compound	space group	case	method	remark	isotropic hyperfine coupling to arsenic-75 [MHz]	⁷⁵As anisotropic HFCC (A∥ − A_iso)/2 [MHz]
zinc-blende GaAs	F-43m	B on Ga's site next to a vacancy of Ga, charge -2, spin 1/2, about Cs symmetry, nucleus: As with 1 B at 2.13 Å and 2 Ga at 2.50 Å, with the most spin	r2SCAN on HSE06 geometries	the isotropic part lacks core polarization; in a test radical the isotropic part was over 25% off the all-electron value	256	173